Calculated properties

In3Ga3Al2As8 (R3m), neutral In-on-Ga antisite (site 1 of 3), 64-atom cell, from the pure elements | HSE06 hybrid DFT (remark: doubtful: it includes the strain energy of another functional's geometry) | defect formation energy: 0.22 eV
Au3Cu5 (Cmmm), neutral Cu-on-Au antisite (next to 4 Au and 8 Cu), 32-atom cell, Cu-rich | r2SCAN meta-GGA | defect formation energy: -0.02 eV
Y₃Mn₃S₈ (R3̄m), neutral Mn monovacancy (V_Mn) (4-fold site), 28-atom cell, chemical potentials of the pure elements | r2SCAN meta-GGA (remark: not the ground state; doubtful: it includes the strain energy of another functional's geometry) | defect formation energy: 3.42 eV
NbSeO₅ (P1), neutral O monovacancy (V_O) (site 5 of 10), 28-atom cell, chemical potentials of the pure elements | HSE06 hybrid DFT (remark: doubtful: it includes the strain energy of another functional's geometry) | defect formation energy: 0.26 eV
HfNbAu (P4/nmm), neutral Hf-on-Nb antisite, 24-atom cell, from the pure elements | PET-OMAD-S (machine-learned potential) | defect formation energy: 0.15 eV
Ga3Al4P7 (R3), neutral P vacancy (next to 2 Al and 2 Ga), 28-atom cell, from the pure elements | r2SCAN meta-GGA | defect formation energy: 4.34 eV
Fe₃Co (Cmmm), neutral Co monovacancy (V_Co), Co-rich case, periodic cell with 32 atoms | DFT (PBEsol) | defect formation energy: 2.19 eV
ZrNb₃C₄ (R3̄m), neutral Zr-on-Nb antisite defect (Zr_Nb) (site 1 of 2), 32-atom cell, chemical potentials of the pure elements | BEEF-vdW | defect formation energy: -0.59 eV
NiSbAs (Pmn2₁), neutral N interstitial defect (Nᵢ), 24-atom cell, chemical potentials of the pure elements | DFT (PBEsol) | defect formation energy: 2.20 eV
ordered CuIn₀.₅Ga₀.₅O₂ (P3̄m1), neutral Cu monovacancy (V_Cu), 32-atom cell, chemical potentials of the pure elements | DFT (PBEsol) | defect formation energy: 1.11 eV
HfCoGe (P4/nmm), neutral Co monovacancy (V_Co), 24-atom cell, chemical potentials of the pure elements | r²SCAN-L (remark: doubtful: it includes the strain energy of another functional's geometry) | defect formation energy: 1.05 eV
Zr₅Sb₃S (P3̄1m), neutral Sb monovacancy (V_Sb), 54-atom cell, chemical potentials of the pure elements | MACE-MPA-0 (machine-learned potential) | defect formation energy: 2.90 eV
NiTa₂S₆, neutral S monovacancy (V_S) (next to 1 Ni) in a sheet, 27-atom cell, chemical potentials of the pure elements | PET-OMat-S (machine-learned potential) | defect formation energy: 2.16 eV
ordered Ba₀.₅Ca₀.₅ZnGe (P3̄m1), neutral Ca-on-Ba antisite defect (Ca_Ba), 24-atom cell, chemical potentials of the pure elements | PET-OMAD-S (machine-learned potential) | defect formation energy: 0.08 eV
YSc₃C₂S₂ (P3m1), neutral C monovacancy (V_C) (next to 3 Sc and 3 Y), 32-atom cell, chemical potentials of the pure elements | DFT (PBEsol) | defect formation energy: 1.04 eV
Fr₄IrO₄ (C2/m), neutral Fr monovacancy (V_Fr) (6-fold site), 36-atom cell, chemical potentials of the pure elements | DFT (PBEsol) (remark: not the ground state) | defect formation energy: 1.32 eV
MnFeGa₂ (P4/mmm), neutral Ga-on-Mn antisite defect (Ga_Mn), 32-atom cell, chemical potentials of the pure elements | DFT (PBEsol) | defect formation energy: 0.92 eV
Nb₂CuZn₃ (P6₃/mmc), neutral Nb monovacancy (V_Nb), 36-atom cell, chemical potentials of the pure elements | HSE06 hybrid DFT (remark: doubtful: it includes the strain energy of another functional's geometry) | defect formation energy: 2.22 eV
Ga₆AlBAs₈ (Pm), neutral H interstitial defect (Hᵢ), 32-atom cell, chemical potentials of the pure elements | r2SCAN meta-GGA | defect formation energy: 0.31 eV
AuCuSi (F4̄3m), neutral O interstitial defect (Oᵢ), 24-atom cell, chemical potentials of the pure elements | SevenNet-0 (machine-learned potential) | defect formation energy: -0.75 eV
Rh₂Pd (P3̄m1), neutral Pd monovacancy (V_Pd), Pd-rich case, periodic cell with 27 atoms | MACE-MPA-0 (machine-learned potential) | defect formation energy: 1.36 eV
HfSn₃O₈ (Cm), neutral Sn monovacancy (V_Sn) (site 3 of 3), 36-atom cell, chemical potentials of the pure elements | r²SCAN+D3(BJ)-ATM | defect formation energy: 11.96 eV
InSnBi (P3m1), neutral Sn-on-Bi antisite defect (Sn_Bi), 27-atom cell, chemical potentials of the pure elements | OFR2 (remark: doubtful: it includes the strain energy of another functional's geometry) | defect formation energy: -0.04 eV
Pb₄Sn₃Se₂Te₅ (Cm), neutral Te monovacancy (V_Te) (site 5 of 5), 42-atom cell, chemical potentials of the pure elements | HSE06 hybrid DFT (remark: doubtful: it includes the strain energy of another functional's geometry) | defect formation energy: 2.14 eV
ordered In₀.₇₅Ga₀.₂₅P₀.₃₇₅As₀.₆₂₅ (P1), neutral Ga monovacancy (V_Ga) (next to 1 As and 3 P), 32-atom cell, chemical potentials of the pure elements | DFT-LDA (remark: doubtful: it includes the strain energy of another functional's geometry) | defect formation energy: 3.89 eV
Hf₂Au₈Zn (C2/m), neutral Au-on-Hf antisite defect (Au_Hf), 33-atom cell, chemical potentials of the pure elements | MACE-MPA-0 (machine-learned potential) | defect formation energy: 1.89 eV
Dion–Jacobson layered perovskite CsBa₂Nb₃O₁₀, neutral O monovacancy (V_O) (site 4 of 4), 32-atom cell, chemical potentials of the pure elements | DFT (PBEsol) | defect formation energy: 5.72 eV
WPt2Ni2 (C2/m), neutral W vacancy, 30-atom cell, from the pure elements | r²SCAN+rVV10 | defect formation energy: 3.27 eV
Cu₂Sb₂Se₅, neutral Se-on-Cu antisite defect (Se_Cu) in a sheet, 36-atom cell, chemical potentials of the pure elements | PET-OMat-S (machine-learned potential) | defect formation energy: 0.58 eV
Ti₅Ru₈Al₃ (P2/m), neutral Ru monovacancy (V_Ru) (next to 6 Ru and 8 Ti), 32-atom cell, chemical potentials of the pure elements | PET-OMat-S (machine-learned potential) | defect formation energy: 2.63 eV
LaSc₃Al₈ (P3m1), neutral Al monovacancy (V_Al) (next to 6 Al, 2 La and 4 Sc), 36-atom cell, chemical potentials of the pure elements | DFT (PBEsol) | defect formation energy: 1.88 eV
InAl2BN4 (P-42m), neutral Al-on-In antisite, 32-atom cell, from the pure elements | SevenNet-0+D3(BJ) (machine-learned potential) | defect formation energy: -3.86 eV